Computed values

According to DFT-r2SCAN, Ba3Si2O7 (P21/c) has a strongest Raman line above 50 cm⁻¹ of 870 cm⁻¹, a scattering efficiency of the strongest Raman line above 50 cm⁻¹ of 27.5 10⁻⁹ per cm and steradian, a scattering efficiency of all the Raman lines above 50 cm⁻¹, longitudinal ones aside of 159.6 10⁻⁹ per cm and steradian, a share of the strongest Raman line in the spectrum's area of 17 % and a highest vibration at Γ, without the longitudinal shift of 1000 cm⁻¹.